HSE06@PBE predicts that Li2TaNbS6 (R3) (-1% biaxial strain in the (0001) plane) has a theoretical bandgap energy of 1.72 eV. In the lab, MnSe (NaCl type, Fm-3m) shows a band gap of 2.5 eV. HSE06 predicts that MnSe (P63/mmc) (remark: doubtful: the step to a band edge, which was taken from another method's bands, may not hold here) has a theoretical bandgap energy of 1.44 eV.